Simulation summary

HISS gives the (100) tetragonal FrNa2AsS4 surface (I-42m) (7.2 Å film) an ionization potential (IP) of 6.5 eV.

r2SCAN+rVV10 gives the (110) surface of GaNbO4 (I41md) (9.3 Å film) an ionization potential (IP) of 8.2 eV.

DFT (r2SCAN) predicts that the (010) orthorhombic ordered Sc0.6Ga0.2Al0.2N surface (Imm2) (8.8 Å film) has an ionization potential (IP) of 4.1 eV.

DFT (r2SCAN) gives the (110) orthorhombic Rb2TeSe2 surface (Cmc2_1) (19.0 Å film) an ionization potential (IP) of 4.1 eV.

mBEEF predicts that the (11-20) trigonal ordered Mg0.5Zn0.5S surface (P3m1) (9.7 Å film) has an ionization potential (IP) of 6.7 eV.

SCAN+rVV10 gives the (11-20) surface of LiVSe2 (R3m) (6.7 Å film) an ionization potential (IP) of 5.2 eV.

DFT (PBEsol) predicts that the (010) surface of PbCd2Se3 (C2/c) (12.3 Å film) has an ionization potential (IP) of 4.8 eV.

DFT (r2SCAN) predicts that the (11-20) rhombohedral CuGePS surface (R3m) (7.5 Å film) has an ionization potential (IP) of 5.3 eV.

DFT (r2SCAN) gives the (100) surface of Cd2ZnTe3 (C2) (13.5 Å film) an ionization potential (IP) of 5.5 eV.

vdW-DF2 gives a (100)-oriented surface of tetragonal beryllium zinc sulfide (BeZn3S4) (I-42m) (7.8 Å film) an ionization potential (IP) of 6.6 eV.

r2SCAN+D3(BJ) predicts that a two-dimensional structure of rhombohedral Ca2SCl2 (R-3m) (2 layers) has an ionization potential (IP) of 7.4 eV.

DFT (r2SCAN) gives a (010)-oriented surface of monoclinic silver zinc gallium selenide (AgZnGaSe3) (Cm) (10.0 Å film) an ionization potential (IP) of 5.8 eV.

DFT (PBEsol) predicts that a (100)-oriented slab of InAl2P2As (about 8 Å thick (on the ordered crystal's own axes), with Sb for the outermost As) has an ionization potential (IP) of 4.9 eV.

r2SCAN+rVV10 predicts that a (110)-oriented surface of monoclinic calcium niobium oxide (Ca2Nb2O7) (C2/m) (5.5 Å film) has an ionization potential (IP) of 7.2 eV.

r2SCAN+SOC predicts that the (11-20) surface of Ga4AlN2P3 (R3m) (5.4 Å film) has an ionization potential (IP) of 5.5 eV.

hybrid DFT (HSE06) predicts that the (001) surface of BaAgInP2 (C2/m) (9.1 Å film) has an ionization potential (IP) of 3.2 eV.

DFT (r2SCAN) gives the (001) surface of BaSnF6 (Fm-3m) (9.1 Å film) an ionization potential (IP) of 9.4 eV.

DFT (LDA) predicts that a two-dimensional structure of monoclinic lead manganese bromide (PbMn2Br6) (C2/m) (1 layer) has an ionization potential (IP) of 6.2 eV.

TASK gives a two-dimensional structure of monoclinic ordered W0.6Mo0.4S1.2Se0.8 (Cm) (2 layers) an ionization potential (IP) of 5.3 eV.

hybrid DFT (HSE06) predicts that the (11-20) trigonal In4N3As surface (P3m1) (3.7 Å film) has an ionization potential (IP) of 5.8 eV.

HSE12 gives a sheet of Hf2SSe3 an ionization potential (IP) of 6.5 eV.

hybrid DFT (HSE06) gives the (010) monoclinic ordered In0.5Ga0.5P surface (Cm) (10.0 Å film) an ionization potential (IP) of 5.7 eV.

optPBE-vdW predicts that a (001)-oriented surface of orthorhombic thallium iodide (TlI3) (Pnma) (19.1 Å film) has an ionization potential (IP) of 6.3 eV.

LAK gives the (110) CsCl-type KF surface (6.7 Å film) an ionization potential (IP) of 5.8 eV. In experiments on KF (Fm-3m), the ionisation energy is 10.44 eV (photoelectric threshold).

hybrid DFT (HSE06) predicts that the (100) monoclinic ordered Hg0.6Zn0.4Te surface (C2) (5.0 Å film) has an ionization potential (IP) of 5.5 eV.

DFT (PBEsol) predicts that the (010) orthorhombic ordered Cd0.2Zn0.8Se0.8Te0.2 surface (Imm2) (4.1 Å film) has an ionization potential (IP) of 5.0 eV.

DFT (LDA) gives a (100)-oriented surface of tetragonal sodium cadmium indium sulfide (NaCd2InS4) (I-42m) (9.0 Å film) an ionization potential (IP) of 5.7 eV.

r2SCAN+D4 gives a (010)-oriented surface of monoclinic calcium magnesium sulfide (Ca5MgS6) (C2/m) (5.9 Å film) an ionization potential (IP) of 4.1 eV.

SG4 predicts that the (100) orthorhombic InAl2AsSb2 surface (Imm2) (10.8 Å film) has an ionization potential (IP) of 4.9 eV.

DFT (PBEsol) predicts that the (010) monoclinic Cd3Se2Te surface (Cc) (7.6 Å film) has an ionization potential (IP) of 5.5 eV.

WC gives a two-dimensional structure of InGeS3 an ionization potential (IP) of 6.3 eV.

DFT (r2SCAN) predicts that the (100) monoclinic RuPS surface (P2_1/c) (16.0 Å film) has an ionization potential (IP) of 5.3 eV.